A slab cut parallel to the (100) plane of ScNiC₂ (about 8 Å thick, with Cu for the outermost Ni) was studied in DFT-HSE06, where its density of states within about 0.2 eV of the Fermi energy equals 0.274 states/eV per atom, its degree of spin polarisation around EF equals 16.95 % and its largest local magnetic moment (spin contribution) equals 0.098 μB. Within DFT-PBEsol, orthorhombic Ca₂MgNi₂ (Immm, no. 71) is found to have a density of states within about 0.2 eV of the Fermi energy of 0.489 states/eV per atom, a Hill-averaged shear modulus GH of 27.24 GPa, a Young's modulus (Voigt–Reuss–Hill average) of 69.65 GPa, an isotropic Poisson ratio (VRH) of 0.278, a speed of sound (longitudinal, polycrystalline) of 4.941 km s⁻¹ and a transverse acoustic velocity vT in polycrystalline form of 2.738 km s⁻¹. tetragonal NiAu₄Cu₅ (P4/mmm, no. 123) was studied in AM05, where its density of states within about 0.2 eV of the Fermi energy equals 0.363 states/eV per atom. Within DFT (LDA), the tetragonal FeCoPt₂ (100) surface (I4/mmm, no. 139) (9.4 Å film) is found to have a density of states within about 0.2 eV of the Fermi energy of 1.095 states/eV per atom, a degree of spin polarisation around EF of -56.87 % and a largest local magnetic moment (spin contribution) of 3.032 μB. The (100) surface of MgMo2Si2 (P4/mbm) (9.9 Å film) was studied in DFT-r2SCAN, where its density of states within about 0.2 eV of the Fermi energy equals 0.705 states/eV per atom. Within DFT-HSE06, the rhombohedral Mg₃Ga (0001) surface (R-3m, no. 166) (9.9 Å film) (remark: doubtful: the k-mesh, or the interpolation on it, may be too coarse) is found to have a density of states within about 0.2 eV of the Fermi energy of 0.427 states/eV per atom. Within DFT-HSE06, the orthorhombic La₃NiSi₃ (010) surface (Imm2, no. 44) (8.7 Å film) is found to have a density of states within about 0.2 eV of the Fermi energy of 0.755 states/eV per atom. the tetragonal AuCu₄ (110) surface (I4/m, no. 87) (12.4 Å film) was studied in DFT-HSE06, where its density of states within about 0.2 eV of the Fermi energy equals 0.266 states/eV per atom.